According to r²SCAN, Nd2NiGa12 intermetallic (P4/nbm) has a first-neighbor distance r(Ga–Ga) of 2.44 Å, a shortest Ni–Ga distance of 2.48 Å and a shortest Nd–Ga distance of 3.15 Å. According to r²SCAN, VMnCoRu (F-43m) has a shortest Mn–Co distance of 2.55 Å, a shortest V–Co distance of 2.55 Å and a shortest V–Ru distance of 2.55 Å. According to r²SCAN+U, B2Ni4O25S6 (P-3) has a shortest B–O distance of 1.35 Å, a shortest S–O distance of 1.45 Å and a shortest Ni–O distance of 2.00 Å. At the r²SCAN+U level, Cr3Li4O16V3W2 (P1) shows a shortest Li–O distance of 1.76 Å, a shortest W–O distance of 1.89 Å, a shortest Cr–O distance of 1.94 Å and a shortest V–O distance of 1.95 Å. At the r²SCAN+rVV10 level, BrI2Ir (C2/m) shows a shortest Ir–Br distance of 2.53 Å and a shortest Ir–I distance of 2.64 Å. According to r²SCAN, La2MgIn2 intermetallic (P4/mbm) has a first-neighbor distance r(In–In) of 3.02 Å, a shortest Mg–In distance of 3.08 Å and a shortest La–In distance of 3.33 Å. At the r²SCAN level, Pd5PtSn4 intermetallic (Immm) shows a shortest Pd–Sn distance of 2.59 Å and a shortest Pt–Sn distance of 2.63 Å. At the r²SCAN+U level, CaCuPdF6 (P42nm) shows a shortest Cu–F distance of 1.93 Å, a shortest Pd–F distance of 2.13 Å and a shortest Ca–F distance of 2.20 Å.